First-principles data

With LC-ωPBE-D3(BJ)/SMD//B3LYP-D4, we obtain for the silicon nitride wet-etch step in which water, aided by H3PO4, cleaves the Si-N bond of the model cluster Si(NH2)3-NH2 in aqueous solution (3 additional explicit water molecules, 1 M etchant, associative mechanism) (remark: this method missed its lab check) a relative Gibbs energy of TS4 (Si-N bond breaking, 25 °C, separated reactants set to zero) of -40.8 kJ/mol and a Gibbs free energy of the product complex relative to the separated reactants at 25 °C of -138.5 kJ/mol.

With r2SCAN ΔSCF on r2SCAN+rVV10 geometries, we obtain for an N atom (in C9H24HfN3; bonded to 2 C and Hf, and to Si of the surface; N-C 1.45 to 1.49 Å, N-Hf 2.28 Å, N-surface Si 1.81 Å) of the adsorbed product of the step Hf(NEtMe)4 → Hf(NEtMe)3* + NEtMe* on bare (0001) β-Si3N4 (0.67 nm⁻² coverage) (remark: not checked against measurements; the surface is metastable, as it has a lower form; the product may have lower forms) a N 1s BE shift with respect to N attached to 2 C and one Hf in gas-phase tetrakis(ethylmethylamino)hafnium of 2.77 eV, an initial-state contribution to the N 1s core-level shift relative to N bonded to 2 C and Hf in gas-phase Hf(NEtMe)4 of 3.75 eV and a final-state component of ΔBE(N 1s) vs. N bound to 2 C and Hf in Hf(NEtMe)4(g) of -0.98 eV.

Calculations on germanium-doped Hf0.5Zr0.5O2, monoclinic P21/c polymorph, 18.8% cation-site doping (cell and ions relaxed to zero stress, single Hf13Zr13Ge6O64 SQS cell) with r2SCAN+rVV10 (remark: the monoclinic phase is strongly distorted) yield a mean net Bader charge of Ge of 2.52 e, a mean net Bader charge of Hf of 2.72 e, a mean net Bader charge of Zr of 2.69 e and a mean net Bader charge of O of -1.34 e.

With ωB97M-V//ωB97X-D3(BJ), we obtain for dissociative electron capture by gaseous BrNO to give NO + Br⁻ (remark: not checked against measurements) an Eth (thermochemical, 0 K) of -2.25 eV.

Calculations on the removal of one surface atom as H2O(g) on hydroxylated wurtzite ZnO(0001) (5.6 bridging OH/nm²) following adsorption of 3.7 HF/nm² (1.08 nm² surface cell) with HSE06//r2SCAN+rVV10 (remark: not checked against measurements; a rebuilt layer, which a real surface needn't reach; an upper bound; the polar slab has an unscreened field) yield an E_rem, lowest value among the sites found, any ligands sourced from the surface of 1.16 eV.

With RPBE-D3//r2SCAN+rVV10, we obtain for CO2 adsorbed on CH3-terminated Si(111), with one CH3 on each top Si atom (intact molecule, surface coverage 0.87 nm^-2) (remark: not checked against measurements; at best metastable, as a reacted form is lower in r2SCAN+rVV10) a binding energy to the surface (negative if bound) of -0.14 eV.

Calculations on an isolated He⁰–Y⁰ atom pair (lowest-lying state found, unrestricted orbitals) with scalar-relativistic ωB97M-V (remark: unlike r2SCAN's) yield an excess of α over β electrons at an interatomic distance of 0.9 Å of 1.

Calculations on an In atom (with a share of the trapped electrons; neighbours O at 2.18, 2.19, 2.22, 2.25 and 2.32 Å; nearest metal In at 2.86 Å; 4.14 Å from the defect) at interstitial H (charge -1; as a hydroxyl; nearest metals Ga at 2.3 Å, In at 2.4 Å, In at 2.4 Å, Zn at 2.5 Å and Ga at 2.5 Å) in amorphous In-Ga-Zn oxide (In:Ga:Zn = 2:2:1) with HSE06 on r2SCAN geometries (remark: such values missed their lab check, which had only other elements; a learned potential made the glass; it may ionize in a larger cell; metals trap two of the electrons, and in HSE06 such forms are almost never as stable as charge +1) yield a ¹¹⁵In quadrupole coupling C_Q (eQV_zz/h) of -138 MHz and a ηQ of 0.71.

With r2SCAN + T-matrix and Boltzmann transport, we obtain for a Si_{i} center in diamond (C) (defect conc. 1E20/cm³, zero charge, 2 unpaired e⁻) (remark: this method missed its lab check; leaves out scattering by the defect's spin or reorientation) a relative lowering of the 300 K lattice thermal conductivity of 77 % and a 300 K thermal resistivity rise due to defects of 1.5 m K/kW.

With transition-state theory on HSE06-D3(BJ)//r2SCAN+rVV10 with a ωB97M-V cluster correction, we obtain for the etch step (*Ge)3GeH + HCl(g) → (*Ge)3GeCl + H2(g) (HCl replacing H) on Ge(111) with a monolayer of H (one on each outermost Ge atom) (1.25 nm² surface cell) (remark: r2SCAN+rVV10 missed its lab check on barriers) a base-10 logarithm of the reaction rate in s⁻¹ per unoccupied site, starting from the gaseous reactant at 1 Torr and 25 °C of -17.2, a base-10 logarithm of the reaction rate in s⁻¹ per unoccupied site, starting from the gaseous reactant at 1 Torr and 250 °C of -8.1, a base-10 logarithm of the reaction rate in s⁻¹ per unoccupied site, starting from the gaseous reactant at 1 Torr and 600 °C of -3.2 and a log₁₀ of the surface reaction rate constant k (s⁻¹) from the adsorbed state at 25 °C of -10.3.

Calculations on Ta5B6 (#65) (r²SCAN geometry, a < c < b setting) with PBEsol yield a ⟨vF⟩ of 6.96 ×10⁵ m/s.

With r²SCAN, we obtain for a Ga atom (bonded to 4 O; 3.14 Å from the defect) at interstitial H (charge -1; as a hydroxyl; nearest metals In at 2.6 Å, Zn at 2.7 Å, In at 2.7 Å, Ga at 3.0 Å and Ga at 3.1 Å) in amorphous InGaZnO4 of low density (4.75 g/cm³) (remark: such values missed their lab check; a learned potential made the glass; metals trap two of the electrons, and in HSE06 such forms are almost never as stable as charge +1) a ⁷¹Ga NMR quadrupolar coupling parameter C_Q of 28.2 MHz and a ηQ of 0.41.